Computed values

At the r²SCAN+rVV10 level, KPbAsF6 (space group P3) shows a convex hull distance ΔE_hull of 52 meV/atom, a cohesive energy (E_coh) of 3.93 eV/atom, a density of 5.21 g/cm^3 and a heat of formation with spin-orbit effects included of -2.510 eV/atom.
At the r²SCAN+rVV10 with HSE06 band edges level, the Cl_{S} defect in RbPaS3 (space group Pm-3m, no. 221) (optimal growth conditions for forming the defect) shows an E_f(q = +1, E_F = E_VBM) of -0.56 eV and an E_f(q = 0, E_F = E_VBM) of 1.04 eV.
At the DFT (r2SCAN) level, the (110) surface of HoIn3 (space group Pm-3m) (ending in HoIn over 2 In) shows a WF of 3.54 eV.
At the r²SCAN with HSE06 band edges level, N on O's site in ZnO (space group F-43m) (remark: further charges may be stable) shows an acceptor level (0/−) above E_v of 1.69 eV and an acceptor level (0/−) below E_c of 0.71 eV. In the lab, ZnO (P63mc) shows a defect level above the valence band of 180 meV (for N, acceptor, photoluminescence) and a defect level above the valence band of 1.45 eV (single crystal, for N, deep acceptor, N on O site, charge transition level, excitation photoluminescence).